PbSn7Rh4 (space group P-43m, #215) by HSE -> polycrystalline transverse sound velocity 1.782 km/s, Debye temperature ΘD from the average sound velocity 215.7 K
SnMnN2 (space group I-42d, #122) by r²SCAN (remark: not the ground state) -> cell volume per atom 14.3 Å3/atom
Au3Ta (space group P-6m2, #187) by rMS-RPBEl -> electronic DOS in a window of about ±0.2 eV centered on the Fermi energy 0.441 states/eV per atom, average Fermi velocity 6.261 10⁵ m/s
YRbK2I6 (space group R3, #146) by WC (remark: doubtful) -> electron effective mass 3.06 mₑ